Within DFT (PBE), CsLuS₂O₈ in C2/m, #12 (under biaxial strain of +1% in the (100) plane) is found to have a distance from Cs to its farthest first-shell neighbor of 3.672 Å and a strain perpendicular to the (100) plane of -0.531 %.
Within DFT (PBE), Cs₂MnSnTe₄ in Fddd, #70 (ε_[010] = +2.4%, uniaxial) is found to have a distance from Cs to its farthest first-shell neighbor of 4.228 Å and an average Poisson strain of -0.576 %.
CsO in Immm, #71 (ε_[001] = +1%, uniaxial) was studied in DFT (PBEsol), where its distance from Cs to its farthest first-shell neighbor equals 3.094 Å and its average Poisson strain equals -0.249 %.
CsSrCl₃ in Cm, #8 was studied in DFT (PBEsol) (remark: doubtful), where its distance from Cs to its farthest first-shell neighbor equals 4.330 Å.